Calculated properties

Crystal	Symmetry	System	Method	Density of states within about 0.2 eV of the Fermi energy [states/eV per atom]	Mean magnitude of the group velocity on the Fermi surface [10⁵ m/s]	Largest local magnetic moment (spin contribution) [μ_B]
cubic PbNi$_{3}$	#221	on the lattice of Pt3Pb	GGA-PBEsol	1.013	1.013	0.000